Computed values

IrSSb in P2_1/c by r2SCAN meta-GGA → avg. NN distance at the S site (4 neighbors) 2.469 angstrom
Mg4Zn3CdS8 in C2 by HSE06 hybrid DFT → avg. NN distance at the S site (4 neighbors) 2.426 angstrom
BeCuGaS3 in Cc by r2SCAN meta-GGA → avg. NN distance at the S site (4 neighbors) 2.235 angstrom